Simulation summary

FeMgO4Sc [R3m], gap: HSE06, wavelength: 193, thickness: 500 by r2SCAN+U -> calculated Kane energy at the minimum direct band gap 0.04 eV
CuLuO3 [P-1] by r2SCAN+U+rVV10 -> calculated Kane energy at the minimum direct band gap 0.21 eV, calculated absorption onset relative to the band gap 0.23 eV
KCuFe(PO4)2 [P21/c] by r2SCAN+U -> calculated Kane energy at the minimum direct band gap 0.02 eV, calculated absorption onset relative to the band gap 0.04 eV, Δn at 589 nm 0.118, refractive index at 589 nm 1.93
Cs6Cd6Te11 [P1], gap: HSE06, wavelength: 589, thickness: 500 by r2SCAN+rVV10 -> calculated Kane energy at the minimum direct band gap 0.04 eV
Ga2Se3 [Cmc21] by r2SCAN -> calculated Kane energy at the minimum direct band gap 0.16 eV
CdTe [R3m] by r2SCAN -> calculated Kane energy at the minimum direct band gap 8.17 eV
I2Sb4SrTe6 [C222_1] by r2SCAN -> calculated Kane energy at the minimum direct band gap 0.58 eV
La2S5Sn [Pbam] by r2SCAN+rVV10 -> calculated Kane energy at the minimum direct band gap 0.75 eV